At the r²SCAN level, the calcium magnesium carbide CaMg3C6 (space group No. 6) shows an average volume per atom of 13.6 A^3/atom.

According to SCAN, intermetallic ScCuAg (space group No. 107) has an average volume per atom of 16.5 A^3/atom.

According to r²SCAN, Y2Mn2CoNiGe4 (space group C222) has an average volume per atom of 16.8 A^3/atom.

According to PET-OMat-S+D3(BJ) (machine-learned potential), the strontium telluride Sr4Te3 (space group No. 166) has an average volume per atom of 39.9 A^3/atom.

At the GGA-PBEsol level, the tin lead sulfide SnPb5S6 (space group No. 162) shows an average volume per atom of 25.7 A^3/atom.

At the MACE-MPA-0 (machine-learned potential) level, the titanium molybdenum niobium carbide TiMo2NbC4 (space group No. 25) shows an average volume per atom of 10.6 A^3/atom.

According to GGA-PBEsol, the yttrium lutetium tungsten oxide YLu5WO12 (space group No. 1) has an average volume per atom of 12.7 A^3/atom.

At the GGA-PBEsol level, CuAl5 (space group Pmmm) shows an average volume per atom of 15.2 A^3/atom.

At the LDA level, Cs2KCl3 (space group P-3m1) shows an average volume per atom of 34.7 A^3/atom.

At the rev-vdW-DF2 level, Ga2TeSe (space group No. 160) (+1.5% biaxial strain in the (0001) plane) shows an average volume per atom of 28.3 A^3/atom.

At the HSE06 level, intermetallic Sr2ZnGa3Al4 (space group No. 115) shows an average volume per atom of 21.2 A^3/atom.

According to HSE06, the vanadium gallium oxide VGaO2 (space group No. 166) (remark: doubtful: the cells may be in different spin or electronic states, so their differences needn't come from the stated change) has an average volume per atom of 10.7 A^3/atom.